First-principles data

| compound | symmetry | case | theory | result |
|---|---|---|---|---|
| WC-type RuB(10-10) surface | - | Ru termination above B and, on the other side, B termination above Ru | DFT-r2SCAN | mean E_surf 2.88 J/m2; average tensile surface stress (τ11 + τ22)/2 1.8 N/m |
| cubic Al3GaSb4(110) surface | P-43m | GaAlSb2 termination above Al2Sb2 and, on the other side, Al2Sb2 termination above GaAlSb2 | r2SCAN+rVV10 | mean E_surf 0.75 J/m2; average tensile surface stress (τ11 + τ22)/2 0.5 N/m |
| orthorhombic Al4Ir3Mn(001) surface | Pmmm | MnAl termination above IrAl and, on the other side, IrAl termination above IrAl and IrAl | DFT-r2SCAN | mean E_surf 1.67 J/m2; average tensile surface stress (τ11 + τ22)/2 3.2 N/m |
| AlNb4Te4Se4 | F-43m | (111) surface, ending in Nb over 3 Se and, on the other side, ending in Al over Se | r2SCAN+rVV10 | mean E_surf 0.67 J/m2; average tensile surface stress (τ11 + τ22)/2 0.1 N/m |
| tetragonal Al8Mn4Ca(110) surface | I4/mmm | CaMn2 termination above 2 Al, 2 Al and 2 Mn and, on the other side, 2 Al termination above 2 Al and 2 Mn | DFT-r2SCAN | mean E_surf 1.49 J/m2; average tensile surface stress (τ11 + τ22)/2 0.6 N/m |
| cubic Pd10Mg5Si16(111) surface | F-43m | 3 Pd termination above 3 Si and, on the other side, MgSi6 termination above Mg | DFT-r2SCAN | mean E_surf 1.10 J/m2; average tensile surface stress (τ11 + τ22)/2 1.1 N/m |
| tetragonal Al3Ti(001) surface | I4/mmm | Al termination above Ti and, on the other side, 2 Al termination above TiAl, 2 Al and TiAl | DFT-r2SCAN | mean E_surf 1.76 J/m2; average tensile surface stress (τ11 + τ22)/2 0.3 N/m |
| monoclinic Ti14MgO25(001) surface | C2/c | 5 O termination above Ti5O5 and, on the other side, MgTi4O5 termination above 5 O | r2SCAN+U | mean E_surf 1.13 J/m2; energy of filled surface states above the top of the valence band 0.16 eV; average tensile surface stress (τ11 + τ22)/2 0.2 N/m |
| TaFeCoGa | F-43m | (100) surface, ending in FeCo over TaGa and, on the other side, ending in TaGa over FeCo | DFT-r2SCAN | mean E_surf 2.74 J/m2; average tensile surface stress (τ11 + τ22)/2 4.5 N/m |
| tetragonal CdBaSb2(101) surface | I4/mmm | Sb termination above Sb and Cd and, on the other side, Sb termination above Cd | r2SCAN+rVV10 | mean E_surf 0.66 J/m2; average tensile surface stress (τ11 + τ22)/2 0.2 N/m |
| monoclinic Ti4ZrN(001) surface | C2/c | Zr termination above Ti and, on the other side, Ti termination above Ti and N | DFT-r2SCAN | mean E_surf 2.36 J/m2; average tensile surface stress (τ11 + τ22)/2 1.8 N/m |
| rhombohedral Sn4AuRh2(01-12) surface | R-3m | Rh termination above Sn and, on the other side, Sn termination above Au | DFT-r2SCAN | mean E_surf 1.09 J/m2; average tensile surface stress (τ11 + τ22)/2 0.7 N/m |
| Pd5Te | C2/m | (20-1) surface, ending in Pd2Te over Pd and, on the other side, ending in Pd over Pd and Pd | DFT-r2SCAN | mean E_surf 1.14 J/m2; average tensile surface stress (τ11 + τ22)/2 2.1 N/m |
| hexagonal GaRhZr(10-10) surface | P-62m | half a layer of Ga termination above Rh and, on the other side, half a layer of Ga termination above GaRhZr | DFT-r2SCAN | mean E_surf 1.94 J/m2; average tensile surface stress (τ11 + τ22)/2 1.2 N/m |
| orthorhombic In4IrLa(010) surface | Cmcm | In termination above La and, on the other side, 2 In termination above In | DFT-r2SCAN | mean E_surf 1.01 J/m2; average tensile surface stress (τ11 + τ22)/2 0.0 N/m |
| monoclinic Zr8C2N3(001) surface | C2/m | Zr termination above Zr and 2 N and, on the other side, 2 Zr termination above C2N | DFT-r2SCAN | mean E_surf 2.40 J/m2; average tensile surface stress (τ11 + τ22)/2 2.0 N/m |